Crystal, Space group, Case, Method, Remark, Result
U2Co3Ge, P63/mmc, -, SevenNet-0 (machine-learned potential), -, B_0 171 GPa
Y₆CoNiTe₂, Pm, -, PBEsol, -, density of electronic states g(E) within roughly 0.4 eV on either side of the Fermi level 0.884 states/eV per atom; ΔH_mix relative to Y₃CoTe (P21/m) and Y₃NiTe (P21/m) -0.161 meV per atom
GaAl5As4Sb2, P2, "Se substituting for As (site 3 of 3), 6.25% Se", HSE06, -, computed maximum gap around the Fermi energy 1.330 eV; computed HOMO-LUMO gap 0.000 eV
LaNiGe₃, I4mm, "Al at the Ge position (Al(Ge)) (5-fold site), sublattice concentration 1/15", LDA, doubtful: it includes the strain energy of another functional's geometry, substitution energy -0.03 eV
BaZn2Ge2O7, Cmcm, -, MACE-MPA-0 (machine-learned potential), -, VRH shear modulus G 25.34 GPa; E_Hill 68.84 GPa; maximum zone-centre phonon frequency ω_max of the modelled cell 755.4 cm⁻¹; ν_VRH 0.358; polycrystalline longitudinal elastic wave velocity v_l 4.988 km/s; polycrystalline shear wave velocity 2.344 km/s
Au₁₃Cu₂, P-1, -, MACE-MPA-0 (machine-learned potential), -, min. optical phonon freq. at Γ (imag. as negative) 34.13 cm⁻¹
ordered PbS₀.₇₅Te₀.₂₅, Cm, -, r2SCAN+rVV10, -, lattice constant a 8.787 Å; lattice constant b 8.636 Å; lattice constant c 7.461 Å; lattice angle β of the conventional cell 125.3 deg
Y₂RuCoSi₂, P-4m2, -, HSEsol, -, density of electronic states g(E) within roughly 0.4 eV on either side of the Fermi level 0.379 states/eV per atom
PdTeO₃, C2/m, -, rVV10, doubtful, m_h* (harmonic average over directions) 1.900 m_0
K2SrCr2O8, R-3m, "neutral O vacancy (2-fold site), 52-atom cell", PBEsol, "doubtful: differences from other cells or methods may come from unequal k-meshes, smearings or other settings", largest local magnetic moment (spin contribution) 1.173 μ_B
CrRu₂, C2/m, -, PBEsol, -, min. optical phonon freq. at Γ (imag. as negative) 138.3 cm⁻¹
LaLu₃W₆O₂₄, P1, -, PBEsol, -, cell volume per atom 13.4 Å³ per atom